Calculations on a Zn atom (neighbours O at 1.88, 1.98 and 2.20 Å; H at 1.94 Å; nearest metal Zn at 2.59 Å; 1.68 Å from the defect) at an O vacancy holding one H (charge 0; as H on metal; the missing O was bonded to 1 Ga and 3 Zn; nearest metals Zn at 1.7 Å, Zn at 2.0 Å, Zn at 2.1 Å, Ga at 2.2 Å and Zn at 3.3 Å) in amorphous gallium-zinc oxide (1:2 Ga:Zn) with LAK on r²SCAN geometries (remark: not checked against measurements; a learned potential made the glass; the isotropic part lacks core polarization; this form is never the stable one in HSE06) yield a zinc-67 isotropic hyperfine constant of 109 MHz, a ⁶⁷Zn HFC tensor principal value of least magnitude of 99.0 MHz, a ⁶⁷Zn hyperfine principal value (intermediate in magnitude) of 106 MHz and a ⁶⁷Zn hyperfine principal value (largest in magnitude) of 121 MHz.